Ba2CPNIBr (Pm, no. 6) (2/2 superlattice) was studied in r²SCAN, where its mean distance from Br to its 4 nearest neighbours equals 3.348 Å and its mean distance from I to its 4 nearest neighbours equals 3.560 Å.